Mo3S5Se (Cm), two-dimensional structure, 2-layer stack; PBE+D3(BJ) (remark: doubtful); conduction band minimum below the vacuum level: 4.35 eV
ordered Ta0.5Nb0.5Ru (P4/mmm); MACE-MPA-0 (machine-learned potential) (remark: without LO-TO splitting); maximum zone-center phonon frequency (no LO-TO splitting): 183 1/cm
aluminum, (110)-oriented film, around 10 angstroms thick, outermost aluminum swapped out for cobalt; DFT (PBEsol); average nearest-neighbor distance: 2.389 Å; geometric thickness (center to center of the outermost atoms): 7.382 Å; substituent–host nearest-neighbor distance in the film: 2.235 Å
LaNi2As2 (lanthanum nickel arsenide) (P4/nmm), (100) face, 6.3-Å-thick slab; MACE-MPA-0 (machine-learned potential); γ_surf: 0.97 J/m2
10H-lead iodide; PBE0@PBE; computed minimum direct band gap: 3.537 eV; vs expt.: PbI2 (P-3m1): band gap = 2.6 eV (300 K)
Hf4CN3 (Cmmm), C_N^× (site 2 of 2), 32-atom host supercell; r2SCAN meta-GGA; D(E) averaged from about 0.4 eV below to about 0.4 eV above E_F: 0.246 states/eV per atom
Mo3Se2S4, Vac_Se^× in a sheet, 36-atom host supercell; DFT (PBE) (remark: doubtful); valence band maximum below the vacuum level: 5.57 eV
intermetallic HfTi2 (C2/m), (110) face, 8.8-Å-thick slab; DFT (PBE); D(E) averaged from about 0.2 eV below to about 0.2 eV above E_F: 1.361 states/eV per atom
ordered PbS0.8Se0.2 (I4/mmm); PET-MAD-S 1.6 (machine-learned potential); softest optical mode frequency at q = 0 (negative if unstable): 25.31 1/cm
Al3PAsSb (Cm), Vac_Sb^×, 36-atom host supercell; DFT (PBEsol) (remark: doubtful: the moment doesn't fit the electron count, so bands are partly filled on this k-mesh); total magnetization of the cell: 0.885 μB; largest single-site spin moment (m_max): 0.083 μB
CdTeMoO6 (P-421m), two-dimensional structure, 1 layer thick; r2SCAN+D3(BJ); electron effective mass m*: 1.06 m₀
beta-silver telluride, (001) face, 15.5-Å-thick slab; RPBE (remark: doubtful: it includes the strain energy of another functional's geometry); γ_surf: 0.35 J/m2
L12 PtAu3 (Pm-3m); EAM (force field); isotropic shear modulus μ (Hill approximation): 9.81 GPa; Young's modulus (Voigt–Reuss–Hill average): 28.76 GPa; mixing energy relative to Au and Pt in the Fm-3m structure: 24.44 meV per atom; VRH Poisson's ratio: 0.466; aggregate compressional wave velocity V_P: 2.857 km/s; transverse sound velocity v_t of the polycrystalline aggregate: 0.720 km/s
VTaC2 (R-3m), (10-10) surface, 5.3 Å film; DFT (PBEsol); D(E) averaged from about 0.2 eV below to about 0.2 eV above E_F: 0.498 states/eV per atom
ordered Mg0.8Zn0.2O (C2/m); MACE-MPA-0+D3(BJ) (machine-learned potential); softest optical mode frequency at q = 0 (negative if unstable): 142.7 1/cm
PbF2 (P212121), (001) surface, 4.0 Å film; DFT (PBEsol); average nearest-neighbor distance: 2.184 Å; geometric slab thickness excluding atomic radii: 1.997 Å; minimum atomic pair distance r_min: 2.178 Å